First-principles data

amorphous InGaZnO4 generated with a cooling rate of 3 K/ps, O atom (bonded to 1 In and 2 Ga; 3.63 Å from the defect) at interstitial H (charge -1; as H on metal; nearest metals Ga at 1.6 Å, Zn at 2.0 Å, Ga at 2.7 Å, Ga at 2.8 Å and Zn at 3.0 Å) | LAK on r²SCAN geometries (remark: such values missed their lab check; a learned potential made the glass; usually not the lowest form at this charge) | quadrupole coupling C_Q of ¹⁷O: 4.75 MHz